Computed values

When a Ga atom (bonded to 4 O at 1.77 to 1.94 Å) in amorphous InGaZnO4 of low density (5.24 g/cm³) (defect-free, quenched sample 7) is calculated with LAK on r2SCAN geometries (remark: such values missed their lab check; a learned potential made the glass), the ⁷¹Ga quadrupolar coupling constant C_Q is -27.7 MHz.